First-principles data

[GGA-PBEsol] tetragonal Ba2CrNbSO5 in I4mm, No. 107 (remark: not the ground state; doubtful: the cell and its end members may not have kept one structure): mixing enthalpy with respect to Fm-3m Ba2CrNbO6 and Fm-3m Ba2CrNbS6 = 134.2 meV/atom